First-principles data

reaction 4 MoOCl3(g) + 4 CO(g) → Mo(s) + 3 MoCl4(g) + 4 CO2(g) | ωB97M(2) with measured sublimation enthalpies (remark: the same calculation in ωB97M-V missed its lab check) | heat of reaction at 298 K (ΔH) -1.91 eV
the 180° domain wall on (21-30) in wurtzite InN, an IDB* with a kink every 2½ cells, whose step moves those kinks, at -2% biaxial strain across the polar axis | r2SCAN+rVV10 (remark: not checked against measurements; one structure has almost no gap) | domain wall formation energy (DWE) 288.7 mJ/m² | Peierls energy barrier for one-step translation of the whole domain wall 171.2 mJ/m²
S-covered Al(111) at a coverage of 1.2 S atoms/nm², starting from the clean surface, removal of one surface atom as Al(g), A = 0.83 nm² per surface cell | rev-vdW-DF2//r2SCAN+rVV10 (remark: not checked against measurements; an upper bound) | ΔE_removal at the most favorable site found, with any ligands drawn from the surface 3.96 eV
α-cristobalite SiO2(101) slab with single (Q3) silanols at a coverage of 4.9 nm⁻², C atom (bonded to 2 H, O and C; one of 5 alike) of intact adsorbed Ta(OEt)5, adsorbed at an areal density of 0.61/nm² | r2SCAN ΔSCF on r2SCAN+rVV10 geometries (remark: not checked against measurements) | core-level C 1s binding-energy shift (relative to C bonded to 2 H, O and C in gaseous Ta(OEt)5) -0.31 eV | initial-state part of the C 1s shift (relative to C bonded to 2 H, O and C in gaseous Ta(OEt)5) 0.35 eV | final-state (screening) part of the C 1s shift (relative to C bonded to 2 H, O and C in gaseous Ta(OEt)5) -0.66 eV
HfCl4 adsorbed on Si(100)-(2×1), with one OH and one H on each dimer, and every OH on the same side of the row, coverage 0.85 per nm², intact | RPBE-D3//r2SCAN+rVV10 (remark: not checked against measurements) | adsorption energy, defined as E(adsorbate/surface) − E(surface) − E(free adsorbate) -0.87 eV
InGaZnO4 (P2/m), Mg on Zn's site next to interstitial F, Ga and Zn ordered in rows, charge 0, spin 1/2, about C1 symmetry, nucleus: Zn with 5 O at 1.96 to 2.08 Å, 2.08 Å from the atom with the most spin | DD-PBE0 on HSE06 geometries (remark: a lower, rearranged state exists; the isotropic part lacks core polarization) | ⁶⁷Zn Fermi contact parameter a -24.5 MHz | axial hyperfine parameter b(⁶⁷Zn) (where A∥ = a + 2b) 1.32 MHz
the aqueous cleavage of the Si-O bond of Si(OH)3-OSi(OH)3 (a cluster model of SiO2) by HF2⁻, no further explicit waters, etchant at 1 mol/L, associative path | ωB97M-V/SMD//B3LYP-D4 (remark: this method missed its lab check; with so few waters the separated reactants lie too high, so the etchant seems too reactive) | ΔG of the reactant complex vs. separated reactants (25 °C) -20.6 kJ/mol | Gibbs free energy of the first transition state (Si-F bond formation) relative to the separated reactants at 25 °C 14.0 kJ/mol | Gibbs free energy change for forming the intermediate adduct from the separated reactants at 25 °C -0.3 kJ/mol | Gibbs free energy of TS2 (Si–O bond cleavage with H transfer) relative to the separated reactants at 25 °C 23.3 kJ/mol | G(product complex) − G(separated reactants) at 25 °C -4.6 kJ/mol
Ru(0001), with a quarter layer of O in hcp hollows (2×2), O atom (bonded to C, and to Ru of the surface; one of 3 alike) of intact adsorbed W(CO)6, coverage 0.99 per nm² | r2SCAN ΔSCF on r2SCAN+rVV10 geometries (remark: its lab check passed, but had no case like this; at best metastable, as a reacted form is lower) | O 1s core-level binding energy relative to EF (calibrated against one experimental peak) 531.16 eV
TiN (Fm-3m), (5 -1 1) facet, miscut from (100), not reconstructed, energetically preferred edge in PBEsol at the middle of the chemical potential range, most undercoordinated atom nitrogen with 3 neighbors, 0.5 N atoms per period above the bulk-plus-terrace count | RPBE on rescaled PBEsol geometries (remark: not checked against measurements) | surface energy σ (chemical potentials midway between the pure elements' limits) 1.6 J m⁻²
antipolar o-HfO2 (001) film (Pbca, freestanding, 5 cation layers thick), indices in the a, b, c = 10.0, 5.2, 5.0 Å setting, adsorbate-free | r2SCAN+rVV10 (remark: not checked against measurements) | cation layer 1 effective coordination number (layers numbered from the surface, mean of top and bottom) 5.6 | cation layer 2 effective coordination number (layers numbered from the surface, mean of top and bottom) 6.7 | cation layer 3 effective coordination number (layers numbered from the surface, mean of top and bottom) 6.7
β-Si3N4(0001) with 6.0 OH and 6.0 NH per nm², band of the torsion of OH bonded to Si (mixed with the bend of NH bonded to two Si; 3 modes per cell), 1.5 nm² cell | GGA-PBEsol (remark: not checked against measurements; less sure, as it couples to atoms that were held) | IIR per cell (E ⊥ surface) 22 km/mol
bond-breaking step that turns adsorbed SiFI into adsorbed SiI plus fluorine adatom on Ni/Si-terminated NiSi(111) | harmonic transition-state theory on RPBE//rev-vdW-DF2 (remark: the surface itself rearranges; an adsorbate has partly split) | log10 of the forward rate constant in s⁻¹ at 200 °C 4.5 | log10 of the forward rate constant in s⁻¹ at 300 °C 5.9 | log10 of the forward rate constant in s⁻¹ at 400 °C 6.9
iron–ruthenium neutral-atom pair in isolation, lowest-energy state found, with respect to the isolated atoms | scalar-relativistic LDA (remark: not checked against measurements) | interaction energy at a separation of 0.25 Å 11547.2 eV | interaction energy at a separation of 0.3 Å 7425.2 eV | interaction energy at a separation of 0.35 Å 4974.8 eV | interaction energy at a separation of 0.4 Å 3459.6 eV | interaction energy at a separation of 0.45 Å 2466.1 eV | interaction energy at a separation of 0.5 Å 1805.2 eV
SiO2/Si(001) interface (model 3), Si dangling bond (backed by three Si, a centre of the Pb family) with P in place of the Si near the interface, distance from interface 1 into the Si: 0.9 Å | HSE (remark: one site in one model) | net spin moment of the cell at charge 0 0.00 μB | distance from the P atom to its nearest bonded neighbor, Si, in the 0 charge state 2.241 Å | q_IAO(P), charge state 0 -0.28 e
cleavage of the WHF2–F bond in gas-phase WHF3 | B2GP-PLYP-D3(BJ)//ωB97X-D3(BJ) (remark: not checked against measurements; a ground state's spin is unsure) | ΔE_diss(0 K) 5.59 eV
transition state for the gas-phase silylation reaction IrCl3 + Si2H6 → Ir(SiH3)Cl2 + SiH3Cl, via the spin-triplet route | ωB97X-D3(BJ) | forming Si–Cl bond length 2.26 Å | Mayer's bond order for the nascent silicon-chlorine bond 0.74
gas-phase dissociative ionization e⁻ + SiH3(hmds) → SiH3⁺ + hmds + 2 e⁻, hmds: bis(trimethylsilyl)amido | r2SCAN-D4//ωB97X-D3(BJ) (remark: not checked against measurements) | 0 K thermochemical threshold energy 12.55 eV
B20 PtAl | TASK (remark: not checked against measurements) | resistivity–mean free path product, constant-λ approximation 39.2 ×10⁻¹⁶ Ω m²
Si substituting for Co at the symmetric Σ3 [1-10] tilt grain boundary with (112) boundary plane in fluorite CoSi2, Co-site substitution 1.2 Å off the boundary plane, one antisite per 1.04 nm² of boundary | r²SCAN (remark: not checked against measurements) | E_seg relative to a substitutional site in bulk CoSi2 (negative if bound) -0.11 eV
the reaction RhH(PF3)4* → RhH(PF3)3* + PF3* on Al/Rh-terminated RhAl(110) | RPBE//rev-vdW-DF2 (remark: the reactant is unbound in this method, so this means little) | energy barrier for the surface reaction from the adsorbed initial state 1.21 eV
an isolated pair of neutral Sn and Bi atoms, lowest electronic state found, positive if the Bi end is positive | scalar-relativistic r2SCAN | dipole moment at a separation of 1.5 Å 0.12 D | dipole moment at a separation of 1.6 Å 0.02 D | dipole moment at a separation of 1.8 Å -0.16 D | dipole moment at a separation of 2 Å -0.34 D | dipole moment at a separation of 2.2 Å -0.52 D | dipole moment at a separation of 2.4 Å -0.71 D
hydrogenated amorphous silicon carbonitride (SiCN:H) with 21% H (modelled as Si46N32C26H28), reaction Si-N + H2O → Si-OH + H-N of one molecule with one Si-N bond, at one 1.79 Å bond picked for a low transition state and for a low product, with the attacked Si bonded to 1 H and 3 N, and the leaving N to 3 Si at angles of 89° and 120° to the bond | r2SCAN+rVV10 (remark: barely checked against measurements; the glass is a bond-switching model; this glass's gap and easiest reactions may be those of defects; probably about 0.2 eV too low, to judge by coupled cluster on molecules; the highest of 2 saddles) | ΔE‡ (relative to the separated gas molecule and glass) 0.30 eV | activation energy Ea from the lowest-energy pre-reaction state at the bond 1.00 eV
α-Al2O3, C at an interstitial site (C_i), charge +3, spin 1/2, about C1 symmetry, nucleus: C with 3 O at 1.36 to 1.38 Å and 1 Al at 2.24 Å, part of the defect and with the most spin | DD-PBE0 on HSE06 geometries (remark: a lower, rearranged state exists) | A_iso(¹³C) 608 MHz | ¹³C anisotropic hyperfine parameter b (A∥ = a + 2b) 74.3 MHz | spin density integrated over the atom's Voronoi cell 0.660 electrons
TiSi2 (Fddd), B bound to the Ti vacancy, 4 Si and 2 Ti around the boron atom | r2SCAN+rVV10 on rescaled r2SCAN geometries (remark: not checked against measurements) | interstitial B–vacancy binding energy without zero-point correction (positive = attractive) 0.33 eV | trapping energy of interstitial boron at the vacancy (positive if trapping is favourable, including r2SCAN zero-point energy) 0.32 eV